Calculated properties

## zinc-blende BP in F-43m, uniaxial strain ε = +1% along [110]
r2SCAN results
calculated band gap Eg: 1.30 eV
measured: unstrained BP (F-43m): band gap 2.1 eV